Calculated properties

Q: What does DFT (r2SCAN) give for Cu4BrCl5 [Pmmn]?
A: The Js is 0.11 T.

Q: What does r2SCAN+U give for InCrAsO₆ [P4₂nm, tetragonal]?
A: The Js is 0.25 T.

Q: What does DFT (r2SCAN) give for Sc₂CoNi [P4/mmm, tetragonal]?
A: The Js is 0.12 T and the spin polarization P at the Fermi energy is 33 %.

Q: What does DFT (r2SCAN) give for MnCoAlSi [Pmmm]?
A: The Js is 0.20 T and the spin polarization P at the Fermi energy is -66 %.

Task: estimate the DFT (r2SCAN) result for La₃MgIn₃ [C2/m, monoclinic].
Answer: Js 0.029 T and spin polarization P at the Fermi energy 34 %

Task: estimate the r2SCAN+U result for FeCrIrO₆ [P-31c, trigonal].
Answer: Js 0.63 T and spin polarization P at the Fermi energy 100 %

Task: estimate the DFT (r2SCAN) result for CeCu₆O₈Br [Fm-3m, cubic].
Answer: Js 0.058 T and spin polarization P at the Fermi energy 97 %

Task: estimate the DFT (r2SCAN) result for Ce3AgGeS7 [P63].
Answer: Js 0.13 T

Q: What does r2SCAN+rVV10 give for NaTlUS3 [P21/m]?
A: The Js is 0.15 T and the spin polarization P at the Fermi energy is 100 %.

Q: What does r2SCAN+rVV10 give for NaCeSeS [R3m, rhombohedral]?
A: The Js is 0.11 T.

Task: estimate the DFT (r2SCAN) result for SrMgAmRuO₆ [Pc, monoclinic].
Answer: Js 0.29 T

Task: estimate the DFT (r2SCAN) result for NiPd₁₄Pt [Amm2, orthorhombic].
Answer: Js 0.35 T and spin polarization P at the Fermi energy -70 %